First-principles data

We ran r2SCAN on the (100) face of Tc1 V1 (Pm-3m, #221) (V termination above Tc and, on the other side, Tc termination above V) and found that its mean surface excess energy per unit area is 3.61 J/m^2 and its azimuthally averaged mean surface stress (tensile > 0) is 2.1 N/m. When the (110) face of eta-Mo4Co2C (Mo3Co2C termination above Co and, on the other side, Co termination above 2 Mo) is calculated with r2SCAN, the mean surface excess energy per unit area is 2.99 J/m^2 and the azimuthally averaged mean surface stress (tensile > 0) is 2.5 N/m. When the (001) face of Ge2 Ho1 Mn2 (I4/mmm, #139) (Ho termination above Ge and 2 Mn and, on the other side, Ge termination above 2 Mn) is calculated with r2SCAN, the mean surface excess energy per unit area is 1.49 J/m^2 and the azimuthally averaged mean surface stress (tensile > 0) is -0.2 N/m. When the (010) surface of Ag3Sn (Imm2) (ending in AgSn over Ag and, on the other side, ending in Ag over Ag) is calculated with r2SCAN, the mean surface excess energy per unit area is 0.75 J/m^2 and the azimuthally averaged mean surface stress (tensile > 0) is 1.9 N/m.